DFT results

crystal  system  functional  remark  result
NH2* → NH* + H* on the Si/Ti-terminated C54-TiSi2(131) surface (lattice parameters a < b < c)  -  RPBE//rev-vdW-DF2  not checked against measurements  reaction energy (each species adsorbed separately) -0.25 eV
C2H2* dissociation to 2 CH* on Rh(111) pre-covered with 4.0 N atoms/nm²  supercell area of 1.01 nm²  RPBE//rev-vdW-DF2  not checked against measurements  reaction energy (each species adsorbed separately) -0.12 eV
surface reaction Mo(CH3)Cl3_ads → MoCl3_ads + CH3_ads over Mo(111)  -  RPBE//rev-vdW-DF2  this method puts whole depositions too far uphill  reaction energy (each species adsorbed separately) -0.97 eV
the reaction BH3* + F* → BH2* + HF* on Ru(0001)  -  rev-vdW-DF2  not checked against measurements  reaction energy (each species adsorbed separately) 0.87 eV
otherwise H-covered Si(001)-2×1 with rebonded SB steps  reaction GeCl2(g) → GeCl2* (addition to dangling bonds; the Ge atom bridges the two sites) at the two atoms of the upper terrace's last dimer (bare Si and bare Si), 4.73 nm² cell  rev-vdW-DF2//r2SCAN+rVV10  not checked against measurements  reaction energy (from the separated reactants to the product) -1.53 eV
the reaction RhCl(CO)2* + SiCl3* → Rh(CO)2* + SiCl4* on Si-terminated MnP-type RhSi(011) (axes b < a < c)  -  RPBE//rev-vdW-DF2  this method puts whole depositions too far uphill  reaction energy (each species adsorbed separately) -0.03 eV
methylated amorphous SiO2 with 2.8 × 10¹⁴ Si-CH3/cm² and 1.4 × 10¹⁴ OH/cm² (SiOCH model)  reaction O-H* + MoO2Br2 → O-MoOBr2(OH)*, surface cell area 1.45 nm²  rev-vdW-DF2//r2SCAN+rVV10  not checked against measurements; one patch of a glass that a learned potential made; the slab may have a lower form  reaction energy (from the separated reactants to the adsorbed products) -0.34 eV
conversion of the ring species cyclo[CH(SiI)CHCHCHCH]* to cyclo[CH(Si)CHCHCHCH]* with release of I* onto Co/Si-terminated CoSi(100)  -  r2SCAN+rVV10//rev-vdW-DF2  not checked against measurements; the slab's lower magnetic state isn't used  reaction energy (each species adsorbed separately) 0.34 eV